Computed values

crystal	case	method	remark	¹⁷O C_Q [MHz]	quadrupole asymmetry parameter η
amorphous-phase InGaZnO4	O atom (bonded to 1 Ga and 3 Zn at 1.84 to 2.22 Å), sample 5, generated by quenching, no defect introduced	r2SCAN meta-GGA	such values missed their lab check; a learned potential made the glass	-2.28	0.30